DFT results

ωB97X-D3(BJ) run on product complex of the gas-phase protonolysis Ti(CH3CH(CH3)O)4 + HCl → Ti(CH3CH(CH3)O)3Cl + CH3CH(CH3)OH, S = 0 finished: distance between the Ti and O atoms whose bond is broken in the reaction = 2.24 Å, Ti-O Mayer bond order (bond broken by the reaction) = 0.35, distance between the H and Cl atoms whose bond is broken in the reaction = 2.43 Å, H-Cl Mayer bond order (bond broken by the reaction) = 0.04, Ti–Cl separation for the bond created by the reaction = 2.33 Å, bond order (Mayer) of the Ti–Cl bond formed on going from reactants to products = 0.87
B3LYP-D4/C-PCM run on the second transition state in the aqueous cleavage of the Ti-O bond of Ti(OH)3-OTi(OH)3 (a cluster model of TiO2) by H3PO4, 2 further explicit waters, etchant at 1 mol/L, a path on which the metal first binds the new group; at this point: Ti-O breaks finished: length of the Ti–O bond to the leaving group = 2.838 Å, magnitude of the imaginary vibrational frequency = 93 cm-1
r2SCAN run on nickel monoaluminide (Pm-3m), Ti–O complex, with Ti substituting for Al and O sitting off-center in the Ni vacancy,, CsCl-type, supercell with 108 lattice sites finished: pair separation r(Ti–O) for the most stable structure identified = 1.97 Å